Compound; Space group; Method; Result
ThICl; P2_1/m, No. 11; r²SCAN+rVV10; "Th 6d orbital occupancy per atom 2.7; Th 5f orbital occupancy per atom 0.5; mean energy of the filled thorium 5f states measured from the valence band edge -2.06 eV; I 5p orbital occupancy per atom 5.1; mean energy of the filled iodine 5p states measured from the valence band edge -3.51 eV; Cl 3p orbital occupancy per atom 5.2"
Sr2LaWN4; Pmn21; r²SCAN; "La 5d orbital occupancy per atom 1.6; mean energy of the filled lanthanum 5d states measured from the valence band edge -3.84 eV; La 4f orbital occupancy per atom 0.2; mean energy of the filled lanthanum 4f states measured from the valence band edge -3.16 eV; W 5d orbital occupancy per atom 3.5; mean energy of the filled tungsten 5d states measured from the valence band edge -5.29 eV"
Ag2NpBr6; P-31m, No. 162; r²SCAN+rVV10; "Ag 4d orbital occupancy per atom 9.9; mean energy of the filled silver 4d states measured from the valence band edge -2.24 eV; Np 6d orbital occupancy per atom 2.2; Np 5f orbital occupancy per atom 3.9; mean energy of the filled neptunium 5f states measured from the valence band edge -1.08 eV; Br 4p orbital occupancy per atom 5.3"
Y2CoFeO6; C2/m, No. 12; r²SCAN+U; "O 2p orbital occupancy per atom 5.0; mean energy of the filled oxygen 2p states measured from the valence band edge -2.97 eV"
Y2TiMnSi2; P-4m2, No. 115; r²SCAN; "Si 3p orbital occupancy per atom 3.3; Si 3p-band center vs. EF (occupied states) -2.55 eV"
Li2PaSnSe4; P2/m, No. 10; r²SCAN; "Pa 6d orbital occupancy per atom 2.4; Pa 5f orbital occupancy per atom 1.8; mean energy of the filled protactinium 5f states measured from the valence band edge -0.94 eV; Sn 5s orbital occupancy per atom 1.9; mean energy of the filled tin 5s states measured from the valence band edge -5.67 eV; Sn 5p orbital occupancy per atom 1.6"
Na2CePuSe4; P2/m; r²SCAN+rVV10; "Se 4p orbital occupancy per atom 4.7; mean energy of the filled selenium 4p states measured from the valence band edge -2.86 eV"
BaSrCu; Pm, No. 6; r²SCAN+rVV10; "Ba 5p orbital occupancy per atom 6.0; Ba 5p-band center vs. EF (occupied states) -14.46 eV; Cu 3d orbital occupancy per atom 9.9; Cu 3d-band center vs. EF (occupied states) -3.03 eV"
PuNF; P4/nmm, No. 129; r²SCAN; "F 2p orbital occupancy per atom 5.5; mean energy of the filled fluorine 2p states measured from the valence band edge -6.12 eV"
Na6OsO6(O2); P-1, No. 2; r²SCAN; "Os 5d orbital occupancy per atom 4.7; mean energy of the filled osmium 5d states measured from the valence band edge -6.71 eV; O 2p orbital occupancy per atom 4.9; mean energy of the filled oxygen 2p states measured from the valence band edge -3.26 eV"
YbAl2Si2O8; P-3c1, No. 165; r²SCAN; Yb 4f orbital occupancy per atom 14
Mn3AlO6; P-1, No. 2; r²SCAN+U; "Mn 3d orbital occupancy per atom 4.9; Mn 3d-band center vs. EF (occupied states) -4.40 eV; Al 3p orbital occupancy per atom 0.6; Al 3p-band center vs. EF (occupied states) -5.46 eV; O 2p orbital occupancy per atom 5.1; O 2p-band center vs. EF (occupied states) -4.49 eV"